[LDA] Sb2SeTe2, sheet, +2.4% biaxial strain in its plane: lowest zone-center optical phonon frequency (negative if imaginary) = 50.08 cm⁻¹